Calculated properties

crystal	space group	system	method	remark	result
transition state of the gas-phase abstraction Pt(MeCp)(CH3)3 + O → Pt(MeCp)(CH2)(CH3)2 + OH	-	triplet path	ωB97X-D3(BJ)	-	breaking C–H bond length 1.23 Å; C-H Mayer bond order (breaking bond) 0.67; incipient O–H bond distance 1.32 Å; Mayer bond order (MBO) of the O–H bond being formed 0.38
HfCpCl2 adsorbed on Si-terminated HfSi(210) (axes b < c < a)	-	-	rev-vdW-DF2	-	sum of net atomic Bader charges over the adsorbate -0.07 e; ΔWF on adsorption, 1.07 nm² per adsorbate -0.55 eV; highest unscaled harmonic adsorbate frequency ω$_{max}$ 3157 cm-1
H(ads) on Mo(321) precovered with C5H5 at 2.4 groups/nm²	-	1.67 nm² cell	rev-vdW-DF2	this method missed its lab check on clean surfaces; the layer has a lower arrangement that the search missed; the clean surface's cell may differ in width	adsorption energy penalty vs. the clean surface (positive = weaker binding) 0.07 eV
CuAu-ordered GaAlAs2	P-4m2	Nb on Ga's site, an ordered alloy	DD-RSH-CAM	a charge may not be stable	maximum stable charge state 2 e; lowest charge state that is stable -1 e